| Compound | Symmetry | Case | Theory | Mean nearest-neighbour (NN) spacing [Å] | Vertical distance between the film's topmost and bottommost nuclei [Å] | Shortest interatomic contact [Å] |
|---|---|---|---|---|---|---|
| TiNbRu2 | Fm-3m | (110) surface, 4.4 Å film | PBEsol | 2.535 | 2.181 | 2.533 |
| wurtzite InSb | P63mc | (10-10) surface, 8.0 Å film | PBEsol | 2.791 | 5.959 | 2.757 |
| Be4Mg2NP3(010) slab | #8 | 7.0 Å film | PBEsol | 1.987 | 6.070 | 1.656 |
| ordered In0.5Ga0.5Sb(11-20) slab | #156 | 6.7 Å film | PBEsol | 2.683 | 5.097 | 2.620 |